r²SCAN+rVV10 gives the band of the O-H stretch of hydrogen-bonded OH bonded to Si (the 4th highest in wavenumber of 4 such; one mode per cell) at the reacting site before the step Si-O-H* + HfCl4 → Si-O-HfCl3* + HCl (earlier: SiCl4 binds at O-H and loses Cl as HCl, then H2O replaces the grafted group's Cl with OH, releasing HCl (three times)) on hydroxylated α-cristobalite SiO2(101) (single silanols, 4.9 OH/nm²) (A_cell = 1.6 nm²) a mean bond distance of the stretching bonds of 0.980 Å, a bond-parallel Cartesian force constant k∥ between the two bonded atoms of 40.8 eV/Å² and a hydrogen-bonded H···O separation of 1.76 Å.